{"compound": "Mn₂PtNi₉", "space_group": "P3̄m1, No. 164", "method": "PBEsol", "energy relative to the composition-weighted average of MnNi₃ and PtNi₃ in their Pm3̄m forms [meV per atom]": 17.15, "polycrystalline Poisson's ratio ν (Hill average)": 0.293, "aggregate compressional wave velocity V_P [km/s]": 5.742, "transverse sound velocity v_t of the polycrystalline aggregate [km/s]": 3.108, "Debye temperature Θ_D from the average sound velocity [K]": 462.4}